crystal	space group	case	method	remark	result
H2_ad → 2 H_ad on Co(0001)	-	-	harmonic transition-state theory on optB88-vdW//rev-vdW-DF2	the same calculation in rev-vdW-DF2 missed its lab check on barriers; a stray imaginary mode, so a lower structure may lie near; it probably has a faster way to split; DFT didn't follow the whole path	log10 of the forward rate coefficient in s⁻¹ at 200 °C 12.3; log10 of the forward rate coefficient in s⁻¹ at 300 °C 12.7; log10 of the forward rate coefficient in s⁻¹ at 400 °C 13.0; common logarithm of the rate constant of the back reaction in s⁻¹ per site, at 300 °C and unit coverages 6.8; log10 of the reaction probability per gas-surface collision at 300 °C -0.3
interstitial H near the interface of Si3N4 on the polar faces of GaN	-	5.4 Å into the GaN from interface 2, the N face, (000-1), of GaN against Si3N4, bonded to 1 Ga + 1 N at charge +1, bonded to 3 Ga at charge -1	DFT-HSE06	one site in one model	M_tot (spin) for charge state -1 0.00 Bohr magnetons; shortest bond length of the H atom, to Ga, charge state -1 1.797 Å; IAO partial charge on H (charge state -1) -0.24 e
OH⁻-induced rupture of the Si–C bond of Si(CH2SiH3)2(OH)-CH2SiH3 (a molecular model of SiC or SiCO) in aqueous media	-	extra explicit waters: 3, etchant: 1 M, mechanism: associative	LC-ωPBE-D3(BJ)/SMD//B3LYP-D4	this method missed its lab check	Gibbs energy of activation at 25 °C taken as the largest increase from the reactants or any preceding minimum 134.2 kJ mol⁻¹; log10(k_Eyring/s⁻¹) per bond at 25 °C with 1 mol/L etchant -10.7
amorphous SiO2 surface with an OH density of 4.1 nm⁻²	-	reaction [C2H3O2]* + Ru(EtCp)(dmpd) → dmpd* + [C2H3O2]Ru(EtCp)* (Ru(EtCp)(dmpd) = (2,4-dimethylpentadienyl)(ethylcyclopentadienyl)ruthenium) at a full inhibitor layer of acetic acid (bound by AcOH + OH* → C2H3O2* + H2O; 3.4 per nm²), 1.45 nm² surface unit cell, gas-phase pressure of 10 Pa	transition-state theory on optB88-vdW//r²SCAN+rVV10	not checked against measurements; a higher saddle may lie on the way; crowded by its periodic images; from a constrained structure, not a true saddle; one patch of a glass that a learned potential made; the slab has a lower form; with estimated vibrations	log10 of the net turnover frequency in s⁻¹ at 150 °C, neglecting competing reactions -24.5; log10 of the net turnover frequency in s⁻¹ at 250 °C, neglecting competing reactions -20.2; log10 of the net turnover frequency in s⁻¹ at 350 °C, neglecting competing reactions -17.2
the reaction CH3CNC* → CH2CNC* + H* on Ru(10-15)	-	-	RPBE//rev-vdW-DF2	not checked against measurements	ΔE_r (each adsorbed species calculated separately) 0.09 eV
amorphous InGaZnO4 of low density (5.24 g/cm³)	-	Zn atom (neighbours O at 1.94, 2.05 and 2.09 Å; H at 1.54 Å; nearest metal Ga at 2.70 Å; 1.54 Å from the defect) at an O vacancy holding one H (charge -1; as H on metal; the missing O was bonded to 2 In and 2 Zn; nearest metals In at 1.7 Å, Zn at 1.8 Å, In at 2.1 Å, Zn at 2.3 Å and Ga at 3.4 Å)	LAK on r²SCAN geometries	such values missed their lab check; a learned potential made the glass; it may ionize in a larger cell; metals trap two of the electrons, and in HSE06 such forms are almost never as stable as charge +1; the sign means little, as η is near 1	⁶⁷Zn quadrupole coupling constant (C_Q) 41.8 MHz; η_Q 0.96
an isolated pair of neutral N and Xe atoms	-	lowest electronic state found, head-on collision, by centre-of-mass energy	scalar-relativistic LDA	not checked against measurements	distance of closest approach at 1 eV 2.039 Å; distance of closest approach at 3 eV 1.640 Å; distance of closest approach at 10 eV 1.399 Å; distance of closest approach at 30 eV 1.180 Å; distance of closest approach at 100 eV 0.926 Å; distance of closest approach at 300 eV 0.679 Å
Zr	P6_3/mmc	yttrium on a zirconium site at an I2-type (0001) stacking fault	DFT-r2SCAN	not checked against measurements	segregation energy at the site closest to the fault plane (negative = bound) 0.059 eV; segregation energy at the lowest-energy site near the fault (negative = bound) 0.033 eV